Crystal, Space group, Case, Theory, Result
tetragonal In4AsSb3, "I-42m, no. 121", -, MACE-MPA-0 (machine-learned potential), bulk modulus 43 GPa
monoclinic La4PtSeS2, "P2/m, no. 10", "N substitutional on S (N_S) (site 1 of 2), 1/8 substitution", HSE06, substitution energy 2.6 eV
orthorhombic TaNbMo2, "Cmm2, no. 35", -, HSE12s+SOC, density of states within about 0.2 eV of the Fermi energy 0.625 states/eV per atom; average electron speed at the Fermi level 6.159 10⁵ m/s
Au5Cu4, -, "(001) slab, around 7 angstroms thick, outermost gold swapped out for silver", HSE06, E_vac − E_F 4.1 eV